{"compound": "NbNi", "space_group": "R-3m, #166", "method": "DFT (r2SCAN)", "n(Nb 4d) per atom summed over filled states": 4.3, "niobium 4d band centre (filled states only, Fermi level at zero) [eV]": -2.36, "n(Ni 3d) per atom summed over filled states": 8.7, "nickel 3d band centre (filled states only, Fermi level at zero) [eV]": -2.41}
{"compound": "ScGaMoO6", "space_group": "P42nm", "method": "DFT (r2SCAN)", "n(Sc 3d) per atom summed over filled states": 1.1, "occupied Sc 3d band center relative to the valence band maximum [eV]": -3.08, "n(Ga 4s) per atom summed over filled states": 0.5, "occupied Ga 4s band center relative to the valence band maximum [eV]": -6.24, "n(Ga 4p) per atom summed over filled states": 0.7, "occupied Ga 4p band center relative to the valence band maximum [eV]": -4.31}
{"compound": "Ba2In17", "space_group": "R-3m, #166", "method": "DFT (r2SCAN)", "n(Ba 5p) per atom summed over filled states": 6.0, "barium 5p band centre (filled states only, Fermi level at zero) [eV]": -14.53, "n(In 5s) per atom summed over filled states": 1.3, "indium 5s band centre (filled states only, Fermi level at zero) [eV]": -4.78, "n(In 5p) per atom summed over filled states": 1.9, "indium 5p band centre (filled states only, Fermi level at zero) [eV]": -3.38}
{"compound": "Ti4Co2Ga5", "space_group": "P2/m, #10", "method": "DFT (r2SCAN)", "n(Ga 4p) per atom summed over filled states": 2.3, "gallium 4p band centre (filled states only, Fermi level at zero) [eV]": -3.32}
{"compound": "bismuth oxytelluride", "space_group": "I4/mmm, #139", "method": "DFT (r2SCAN)", "n(Te 5s) per atom summed over filled states": 1.9, "occupied Te 5s band center relative to the valence band maximum [eV]": -10.52, "n(Te 5p) per atom summed over filled states": 4.7, "occupied Te 5p band center relative to the valence band maximum [eV]": -1.85}
{"compound": "Ca3Sc2TaN6", "space_group": "C2/m, #12", "method": "DFT (r2SCAN)", "n(Sc 3d) per atom summed over filled states": 1.4, "scandium 3d band centre (filled states only, Fermi level at zero) [eV]": -1.79, "n(Ta 5d) per atom summed over filled states": 2.7, "tantalum 5d band centre (filled states only, Fermi level at zero) [eV]": -2.80, "n(N 2p) per atom summed over filled states": 4.4, "nitrogen 2p band centre (filled states only, Fermi level at zero) [eV]": -1.68}
{"compound": "CaPbInCl5", "space_group": "C2/c, #15", "method": "r2SCAN+rVV10", "n(Pb 6s) per atom summed over filled states": 2.0, "occupied Pb 6s band center relative to the valence band maximum [eV]": -6.62, "n(Pb 6p) per atom summed over filled states": 1.3, "n(In 5s) per atom summed over filled states": 2.0, "occupied In 5s band center relative to the valence band maximum [eV]": -1.88, "n(In 5p) per atom summed over filled states": 0.7}
{"compound": "Cs2Np2ZrSe6", "space_group": "C2/m", "method": "r2SCAN+rVV10", "n(Cs 5p) per atom summed over filled states": 6.0, "occupied Cs 5p band center relative to the valence band maximum [eV]": -9.57, "n(Np 6d) per atom summed over filled states": 2.0, "n(Np 5f) per atom summed over filled states": 4.2, "occupied Np 5f band center relative to the valence band maximum [eV]": -0.87, "n(Zr 4d) per atom summed over filled states": 2.6}